{"compound": "conversion of surface-bound cyclo[C(CH2CH)CHCHCHCH] to cyclo[C(CH2C)CHCHCHCH] by O adatoms, with OH* as co-product, on Ir(100)", "method": "harmonic transition-state theory on rev-vdW-DF2", "remark": "this method missed its lab check on barriers; a lower minimum lies just before the saddle", "log10 of the forward rate constant in s⁻¹ (200 °C, per site at unit coverages)": 9.3, "log10 of the forward rate constant in s⁻¹ (300 °C, per site at unit coverages)": 9.9, "log10 of the forward rate constant in s⁻¹ (400 °C, per site at unit coverages)": 10.3}